First-principles data

Crystal	Space group	Theory	E_form [eV per atom]
Cu2NF	P-4m2	PET-MAD-S 1.6 (machine-learned potential)	-0.2